Computed values

r²SCAN+D3(BJ) run on monoclinic YSc₂InN₄ (space group P2/m, monoclinic) finished: bulk modulus = 196 GPa
PET-OMat-S (machine-learned potential) run on monoclinic Ag₂CuSn (space group P2₁/m, monoclinic) finished: lowest zone-center optical phonon frequency (negative if imaginary) = 59.01 cm-1
GGA-PBE run on monoclinic In₂GaAlN₄ (space group Cm, monoclinic) finished: calculated minimum vertical band gap = 0.748 eV
PBE+D3(BJ) run on tetragonal tellurium (space group P4/mmm, tetragonal) finished: density of states within about 0.4 eV of the Fermi energy = 0.586 states/eV per atom, energy relative to the P3121 phase = 23.71 meV atom⁻¹
GGA-PBE run on tetragonal Ti₂Nb₂Co₅Ni (space group P4/mmm, tetragonal) finished: cell length a = 3.049 Å, lattice constant c = 14.24 Å, density = 7.965 g/cm3, nearest-neighbor distance averaged over all atoms = 2.556 Å
rev-vdW-DF2 run on Zr2S3Se (space group P3m1) finished: calculated band gap = 0.5 eV
GGA-PBE run on rock salt strontium telluride, uniaxial [111] strain of -1% (remark: without LO-TO splitting) finished: top zone-centre optical mode = 112 cm-1
HSEsol run on Al2PSb (space group R3m) finished: calculated minimum vertical band gap = 1.027 eV
r²SCAN run on tetragonal Ba₂SeS (space group P4/mmm, tetragonal), +3.6% (001) biaxial strain finished: average volume per atom = 38 Å³ per atom
r²SCAN run on hexagonal YPtGa (space group P6̄2m, hexagonal) finished: density of states within about 0.2 eV of the Fermi energy = 0.660 states/eV per atom
GGA-PBE run on La2CoZrO6 (space group Fm-3m) (remark: not the ground state; doubtful: the run may have ended in a false, metastable or unconverged electronic or spin state) finished: magnetization M = 0.3 μB/atom
GGA-PBE run on rock salt lanthanum antimonide (space group Fm3̄m, cubic) (remark: doubtful) finished: density of states within about 0.2 eV of the Fermi energy = 0.134 states/eV per atom
rev-vdW-DF2 run on trigonal Pb₂In₂Se₅ (space group P3̄m1, trigonal) finished: average volume per atom = 27 Å³ per atom
GGA-PBE run on hexagonal TbV₃Ga₂ (space group P6̄2m, hexagonal) finished: average volume per atom = 18 Å³ per atom
GGA-PBEsol run on ReO3-type tungsten(VI) oxide, -0.5% (001) biaxial strain finished: ΔE vs. the undeformed cell = 1.629 meV atom⁻¹, average in-plane stress (σ_xx + σ_yy)/2 (tensile > 0) = -3.517 GPa
r²SCAN run on L10 NiFe (space group P4/mmm, tetragonal), +1% equibiaxial strain in (001), other strain components zero finished: density of states within about 0.2 eV of the Fermi energy = 0.621 states/eV per atom, mean Fermi velocity ⟨v_F⟩ = 5.143 10⁵ m/s, spin polarization near the Fermi level = -57.88 %, maximum local spin moment = 2.937 μB, ΔE vs. the undeformed cell = 2.558 meV atom⁻¹, average in-plane stress (σ_xx + σ_yy)/2 (tensile > 0) = 4.215 GPa; vs experiment: unstrained Fe0.5Ni0.5 (alloy, Fm-3m): ordered moment = 2.54 μB (single crystal, for Fe, 300 K, disordered, neutron scattering)